AuInMg$_3$ in Pm$\bar{3}$m was studied in DFT-r2SCAN, where its mean Bader charge (Mg) equals 1.47 e, its mean Bader charge (Au) equals -2.75 e and its mean Bader charge (In) equals -1.67 e.